AlAs (space group F$\bar{4}$3m, cubic), coherent twin interface on the (111) plane, a rotation twin, with 10×10²⁰ free electrons per cm³
functional: DFT-r2SCAN
normal displacement across the fault (positive for expansion): 0.01 Å

CdTe (space group F$\bar{4}$3m, cubic), APB on (110), after sliding sideways from the ideal structure, under 2% compressive biaxial strain in the plane
functional: DFT-r2SCAN
normal displacement across the fault (positive for expansion): 0.118 Å

TiN (space group Fm$\bar{3}$m, cubic), (111) CTB centred on an anion layer
functional: DFT-r2SCAN
remark: rough
normal displacement across the fault (positive for expansion): 0.12 Å

SiC (space group F$\bar{4}$3m, cubic), (111) intrinsic stacking fault, under 2% tensile biaxial strain in the plane
functional: DFT-r2SCAN
normal displacement across the fault (positive for expansion): 0.018 Å
electron potential-energy step across the fault, towards the cation face: 0.286 eV

random hcp Ru$_{0.833}$Rh$_{0.167}$ at half of a 1/3[1$\bar{1}$00] displacement on (0001), without segregation
functional: DFT-r2SCAN
remark: rough
increase in separation across the fault, along the fault normal: 0.10 Å

InAs (space group F$\bar{4}$3m, cubic), (111) intrinsic stacking fault, under 2% compressive biaxial strain in the plane
functional: DFT-r2SCAN
normal displacement across the fault (positive for expansion): 0.01 Å
electron potential-energy step across the fault, towards the cation face: 0.013 eV

InSb (space group F$\bar{4}$3m, cubic), (111) intrinsic stacking fault, under 3% compressive strain along the plane's normal, counting the work against that constant stress
functional: DFT-r2SCAN
normal displacement across the fault (positive for expansion): 0.038 Å
electron potential-energy step across the fault, towards the cation face: 0.002 eV

RuSi (space group Pm$\bar{3}$m, cubic), APB on (112), with a shift of 1/2[11-1], after sliding sideways from the ideal structure
functional: DFT-r2SCAN
remark: rough
normal displacement across the fault (positive for expansion): 0.29 Å

Ta (space group Im$\bar{3}$m, cubic), coherent twin interface on the (112) plane, after sliding sideways from the ideal structure
functional: DFT-r2SCAN
remark: rough
normal displacement across the fault (positive for expansion): 0.04 Å

GaSb (space group F$\bar{4}$3m, cubic), (111) intrinsic stacking fault, under 2% compressive biaxial strain in the plane
functional: DFT-r2SCAN
normal displacement across the fault (positive for expansion): 0.016 Å
electron potential-energy step across the fault, towards the cation face: -0.026 eV

GaAs (space group F$\bar{4}$3m, cubic), APB on (110), after sliding sideways from the ideal structure, with 10×10²⁰ free holes per cm³
functional: DFT-r2SCAN
normal displacement across the fault (positive for expansion): 0.027 Å

Ti (space group P6$_3$/mmc, hexagonal), four-layer cubic inclusion on (0001), both faces together
functional: DFT-r2SCAN
remark: rough
normal displacement across the fault (positive for expansion): 0.16 Å

I2-type stacking fault in the (0001) plane of random substitutional hcp Ti$_{0.833}$Al$_{0.167}$, without segregation
functional: DFT-r2SCAN
remark: this method probably overstates the magnetism; rough
increase in separation across the fault, along the fault normal: 0.07 Å

Rh (space group Fm$\bar{3}$m, cubic), (111) intrinsic stacking fault
functional: DFT-r2SCAN
remark: rough
normal displacement across the fault (positive for expansion): 0.00 Å

intrinsic (111) stacking fault in compositionally disordered zinc-blende Cd$_{0.75}$Mg$_{0.25}$Te, without segregation
functional: DFT-r2SCAN
increase in separation across the fault, along the fault normal: 0.014 Å

the intrinsic stacking fault on (111) in a random fcc Ag0.833Zn0.167 alloy, without segregation
functional: DFT-r2SCAN
remark: rough
increase in separation across the fault, along the fault normal: 0.03 Å

intrinsic (111) stacking fault in compositionally disordered zinc-blende Zn$_{0.667}$Be$_{0.333}$Se, without segregation
functional: DFT-r2SCAN
increase in separation across the fault, along the fault normal: 0.027 Å

halfway point of the 1/2[1$\bar{1}$1](110) slip path in a random bcc W$_{0.75}$V$_{0.25}$ alloy, without segregation
functional: DFT-r2SCAN
remark: rough
increase in separation across the fault, along the fault normal: 0.18 Å

Si (space group Fd$\bar{3}$m, cubic), coherent twin interface on the (111) plane, under 2% compressive biaxial strain in the plane
functional: DFT-r2SCAN
normal displacement across the fault (positive for expansion): 0.01 Å

WSi$_2$ (space group I4/mmm, tetragonal), (110) stacking fault, with a shift of 1/4[1-11], under 2% compressive biaxial strain in the plane
functional: DFT-r2SCAN
remark: rough
normal displacement across the fault (positive for expansion): -0.02 Å

C (space group Fd$\bar{3}$m, cubic), coherent twin interface on the (111) plane, under 3% compressive strain along the plane's normal, counting the work against that constant stress
functional: DFT-r2SCAN
normal displacement across the fault (positive for expansion): 0.033 Å

BN (space group P6$_3$mc, hexagonal), intrinsic I$_2$ fault on the (0001) plane
functional: DFT-r2SCAN
normal displacement across the fault (positive for expansion): -0.038 Å
electron potential-energy step across the fault, towards the cation face: -0.080 eV

intrinsic (111) stacking fault in a random A1-type Al$_{0.917}$Mg$_{0.083}$ solid solution, without segregation
functional: DFT-r2SCAN
remark: rough
increase in separation across the fault, along the fault normal: 0.06 Å

I2-type stacking fault in the (0001) plane of random substitutional hcp Ru$_{0.917}$Al$_{0.083}$, without segregation
functional: DFT-r2SCAN
remark: rough
increase in separation across the fault, along the fault normal: 0.07 Å